{"formula": "interstitial N2 molecule in a-InGaZnO of composition In:Ga:Zn = 4:1:1", "xc": "HSE", "remark": "a learned potential made the glass; not checked against measurements; a lower hop is often missed; one hop doesn't show how mobile it is", "σ of the lowest single-hop migration energy Em of N2 over void-adjacent sites (q = 0) [eV]": 0.70}
{"formula": "As dangling bond (backed by two Ga and one As) with added OH near the interface of Al2O3 on As-terminated GaAs(001)", "case": "1.2 Å deep in GaAs, measured from interface 2, its As-terminated (001) bottom face adjoining Al2O3", "xc": "HISS", "remark": "one site in one model; shallow levels aren't counted; a lower structure may be missing; the passivant also bonds to other atoms; the passivant doesn't stay bonded at the defect; the defect moves or rebonds away from this site; its depth differs with its charge", "stable charge state at the VBM of GaAs [e]": 0.00, "q (EF at GaAs CBM) [e]": -2}
{"formula": "beta-Ga2O3", "sg": "C2/m, no. 12", "case": "Al substitutional on Ga adjacent to an O interstitial, charge +1, at a 6-fold site of Ga and a 3-fold site of O, C1 symmetry, local vibrational mode: the only one, mainly a stretch of O-O", "xc": "RPBE at r2SCAN's lattice", "remark": "its lab check passed, but had no case like this", "harmonic vibrational wavenumber [1/cm]": 1109}
{"formula": "aniline adsorbed on 4H-SiC(000-1), with one H on each top C atom", "case": "coverage 1.02 × 10¹⁴ cm⁻², molecular state", "xc": "r2SCAN+rVV10", "min. nonbonded d(C···H), C in adsorbate, H in surface [angstrom]": 2.75}
{"formula": "O2 on the bare IrO2(110) surface", "case": "coverage 0.83 × 10¹⁴ cm⁻², molecular state", "xc": "r2SCAN+rVV10", "remark": "the program warned about an electronic state; the thin slab distorts", "sum of the net atomic Bader charges over the adsorbate [e]": -0.58, "ΔΦ [eV]": 0.36, "absolute value of the Hirshfeld magnetic moment on the adsorbate [Bohr magnetons]": 0.50}
{"formula": "a-In-Zn-O (cation ratio In:Zn = 2:1)", "case": "In atom (bonded to 5 O; to 6 O without the defect; 2.37 Å from the defect) at an O vacancy (charge +2; the missing O was bonded to 4 In; nearest metals In at 2.4 Å, In at 2.4 Å, In at 2.7 Å, In at 2.9 Å and Zn at 3.6 Å)", "xc": "HSE06 on r2SCAN geometries", "remark": "such values missed their lab check, which had only other elements; a learned potential made the glass", "nuclear quadrupole interaction constant C_Q(¹¹⁵In) [MHz]": -221}
{"formula": "N_O accompanied by added H near the interface of an a-SiO2 layer on a-InGaZnO4 (model #2)", "case": "distance from interface 2 into the amorphous InGaZnO4: 3.5 Å", "xc": "HISS", "remark": "one site in one model; a metastable level in HSE06; the glass itself may hold the carrier; the passivant doesn't stay bonded at the defect; includes a wider rearrangement of the stack; the same calculation in HSE06 missed its lab check", "E(+2/+1) − EV, with EV of amorphous InGaZnO4 [eV]": 0.66}
{"formula": "Cd-doped wurtzite ZnS with Cd on 33.3% of cation sites", "case": "stress-free, Zn32Cd16S48 SQS supercell, one configuration", "xc": "HSE", "remark": "not checked against measurements", "open-circuit LA velocity along c, vL^D [km/s]": 5.33}
{"formula": "m-HfO2(-111) surface, modified from bare by replacing O with 2 F (0.8 nm⁻²)", "case": "recoil ejection of HfF2 from the surface, outward-normal kick to the whole HfF2 group incl. shared ligands, 5 Hf-O and 3 F-Hf bonds to the surface, Hf 1.23 Å below the highest atom, 1.31 nm² cell, 0 K, one trajectory, 21.24 eV recoil, departing fragment = kicked atoms plus ligands that stayed on them, minus any that broke away", "xc": "r2SCAN molecular dynamics", "magnetic moment within the departing fragment's atomic spheres at 13.52 fs [Bohr magnetons]": 0.00, "magnetic moment within the departing fragment's atomic spheres at 26.99 fs [Bohr magnetons]": 0.00, "magnetic moment within the departing fragment's atomic spheres at 41.92 fs [Bohr magnetons]": 0.00, "magnetic moment within the departing fragment's atomic spheres at 57.28 fs [Bohr magnetons]": 0.00, "magnetic moment within the departing fragment's atomic spheres at 76 fs [Bohr magnetons]": 0.00, "magnetic moment within the departing fragment's atomic spheres at 100.72 fs [Bohr magnetons]": 0.00}
{"formula": "aqueous conversion of [Sn(C3H2O4)(OH)3(H2O)]⁻ (distorted octahedral, singlet, ligand bound by 2 carboxyl O) to [Sn(C3H2O4)(OH)3]⁻ (trigonal bipyramidal, singlet, ligand bound by 2 carboxyl O)", "case": "balanced by liquid water; ligand, in any protonation state: malonate", "xc": "ωB97M-V/SMD//B3LYP-D4 with no outer waters", "remark": "not checked against measurements", "standard-state Gibbs free energy change (25 °C) [kJ/mol]": 16.5}
{"formula": "W", "sg": "Im-3m, no. 229", "case": "randomly distributed substitutional Zn on W sites, concentration of 12.0 per 100 host sites, no thermal vibrations, isotropic average", "xc": "LDA + Kubo-Greenwood on PBEsol geometries", "remark": "spin-orbit coupling, which is left out, would probably raise it", "residual resistivity ρ0 [micro-ohm cm]": 79.9, "residual resistivity per unit defect concentration [μΩ cm per % of sites]": 6.7}
{"formula": "(101) face of α-cristobalite SiO2 bearing 2.4 –OSi(CH3)3 and 2.4 –OH groups per square nanometer", "case": "band of the rock of CH3 bonded to Si (mixed with the motion of the slab's own bonds; 4 modes per cell) at the reacting site before the step O-H* + SiMe3(NMe2) → O-SiMe3* + HNMe2, supercell cross-section 1.6 nm²", "xc": "r2SCAN+rVV10", "remark": "such values missed their lab check in r2SCAN+rVV10; one of several forms of this termination; less sure, as it couples to atoms that were held", "intensity-weighted ⟨ν̃_harm⟩ [1/cm]": 790, "harmonic wavenumber ν̃ of the deuterated analogue (D instead of H) [1/cm]": 670}